Simulation summary

SOGGA gives the (100) Ir2Co surface (space group C2/m, No. 12) (4.7 Å film) (remark: doubtful) an electron work function of 5.16 eV.
PBEsol predicts that the (101) surface of Ca4InSb (space group P4/mmm) (12.9 Å film) has an electron work function of 2.44 eV.